DFT results

MoW$_{2}$Se$_{4}$Te$_{2}$ (space group Cm) by r²SCAN+D3(BJ) → heat of formation -0.48 eV atom⁻¹
GaRhY (space group Pnma), (0 1 0) facet, 6.4 Å thick film by r²SCAN+SOC → D(E) averaged from about 0.2 eV below to about 0.2 eV above E$_{F}$ 0.524 states/eV per atom
La$_{2}$SbTe$_{3}$ (space group P4/nmm), (1 0 0) facet, 6.6 Å thick film by r2SCAN meta-GGA → γ$_{surf}$ 0.84 J/m^2
Sc$_{6}$BSe$_{5}$ (space group C2/m), Br$_{Se}$ defect (site 3 of 3), 1 out of 15 by DFT-LDA → D(E) averaged from about 0.4 eV below to about 0.4 eV above E$_{F}$ 0.474 states/eV per atom
V3MnGa2C2 (space group P3m1) by DFT (PBEsol) → D(E) averaged from about 0.4 eV below to about 0.4 eV above E$_{F}$ 0.651 states/eV per atom, spin polarisation in the vicinity of the Fermi level 8.43 %, highest spin magnetic moment among all atomic sites 1.492 μ_B
Mn5Si (space group P-62m), (10-10) surface, 3.7 Å film by r2SCAN meta-GGA (remark: doubtful: the cell isn't fully relaxed) → D(E) averaged from about 0.2 eV below to about 0.2 eV above E$_{F}$ 0.981 states/eV per atom, spin polarisation in the vicinity of the Fermi level -61.02 %, highest spin magnetic moment among all atomic sites 4.092 μ_B
Ca$_{2}$Sr$_{4}$SSe$_{3}$Te$_{2}$ (space group C2/m) by r2SCAN meta-GGA → heat of formation -2.19 eV atom⁻¹
Bi4Si3O12 (space group I-43d) by r2SCAN meta-GGA → heat of formation -2.21 eV atom⁻¹
Co$_{2}$YBGe (space group I4mm), (1 0 0) facet, 7.4 Å thick film by HSE06 hybrid DFT → theoretical band-gap energy 0.00 eV
CeAl2Ge2 (space group P-3m1) by r2SCAN meta-GGA → D(E) averaged from about 0.4 eV below to about 0.4 eV above E$_{F}$ 0.842 states/eV per atom, spin polarisation in the vicinity of the Fermi level 65.54 %, highest spin magnetic moment among all atomic sites 1.077 μ_B
RbCrVCl6, (11-20) film, about 9 Å thick by DFT (PBEsol) → ionization potential 4.88 eV
CoCs$_{2}$S$_{2}$F (space group P$\bar{3}$m1), V$_{S}$[0] defect, vs. pure elements, 24 atoms/cell by r²SCAN+rVV10 (remark: doubtful) → E$_{f}$ 2.33 eV